Computed values

formula  space group  case  method  remark  surface energy σ [J/m²]
CuAlSe$_2$  P4$_2$/m  (101) slab, 16.7-Å-thick slab  LDA  doubtful: it includes the strain energy of another functional's geometry  0.45
Rh3Ni  Pmmm  (110) surface, 10.8 Å film  PET-OMat-S (machine-learned potential)  -  1.96
SrAgZnSi$_2$  I$\bar{4}$m2  (100) slab, 6.4-Å-thick slab  MACE-MPA-0 (machine-learned potential)  -  0.92
ScCoCuIn  F-43m  (110) surface, 6.6 Å film  GGA-PBEsol  -  1.47
Ba$_2$SrTaO$_6$  C2/m  (010) slab, 6.0-Å-thick slab  SevenNet-0 (machine-learned potential)  -  0.72
Y$_4$CN  Imma  (110) slab, 5.0-Å-thick slab  HSE  doubtful: it includes the strain energy of another functional's geometry  0.91
TiRhCoZn  F$\bar{4}$3m  (110) slab, 4.2-Å-thick slab  GGA-PBEsol  -  2.21
SrCaCu$_2$P$_2$  P$\bar{3}$m1  (11$\bar{2}$0) slab, 4.0-Å-thick slab  r²SCAN  -  1.05
CoPt2Al4  R-3m  (0001) surface, 6.8 Å film  PET-MAD-S 1.6 (machine-learned potential)  -  1.54
MoPt$_5$Cu$_4$  P4/mmm  (101) slab, 5.4-Å-thick slab  AM05  doubtful: it includes the strain energy of another functional's geometry  2.37
KIrF$_6$  R$\bar{3}$m  (11$\bar{2}$0) slab, 7.6-Å-thick slab  SevenNet-0 (machine-learned potential)  -  0.05
La$_2$ZnPtO$_6$  R$\bar{3}$  (11$\bar{2}$0) slab, 11.4-Å-thick slab  r²SCAN  -  1.33